Calculated properties

SNF3 (space group Pnma), at 2 GPa; PBEsol+D3; computed band gap: 4.7 eV
Zn2P2O7 (space group P21/c); ωB97X; computed band gap: 11.2 eV
InAl3BAs5 (space group R3m); mBEEF; computed band gap: 0.0 eV
KBaP (space group F-43m); rSCAN; computed band gap: 1.4 eV
NiPtSi2 (space group Pmc21); HISS; computed band gap: 0.0 eV
MnSn2TaO8 (space group Immm); r²SCAN+rVV10; computed band gap: 0.3 eV
ordered In0.5Al1.5S0.5Te2.5 (space group Cm), at 3 GPa; DFT-HSE06; computed band gap: 1.1 eV
SrHg2InBi (space group C2/m); DFT-HSE06; computed band gap: 0.0 eV
LaLuSc2Se6 (space group P3m1), under uniaxial strain of -3% in the [1-100] direction; rev-vdW-DF2; computed band gap: 1.0 eV
ordered HfCuGe0.5Si0.5Sb (space group P-4m2); DFT-HSE06; computed band gap: 0.0 eV
VMo2TaSe8 (space group P3m1); DFT-HSE06; computed band gap: 0.0 eV
Mn2CoNi3 (space group Cmmm); DFT-r2SCAN; computed band gap: 0.0 eV
Co3PtGe4 (space group C2/m), at the lattice parameters of Co3NiGe4; DFT-HSE06; computed band gap: 0.0 eV
Ge3H12AlN (space group R3m); r²SCAN+rVV10; computed band gap: 4.6 eV
ordered PbCd0.5Zn0.5Se2 (space group P3m1); PBE0; computed band gap: 2.2 eV
TaAu6Ni (space group P4/mmm); DFT-r2SCAN; computed band gap: 0.0 eV